Calculated properties

According to LAK on r2SCAN geometries, a Zn atom (bonded to 4 O; 2.74 Å from the defect) at an O vacancy (charge +2; the missing O was bonded to 1 In, 1 Ga and 2 Zn; nearest metals Ga at 2.2 Å, In at 2.4 Å, Zn at 2.7 Å, Zn at 2.9 Å and Ga at 3.3 Å) in amorphous InGaZnO₄ quenched at 270 K/ps (remark: such values missed their lab check; a learned potential made the glass) has a quadrupole coupling C_Q of ⁶⁷Zn of -30.5 MHz.